formula  symmetry  functional  excess enthalpy over a mechanical mixture of Cc CdHg2Se3 and Cc CdHg2S3 [meV atom⁻¹]
Cd2Hg4Se5S  P1  DFT (PBEsol)  2.956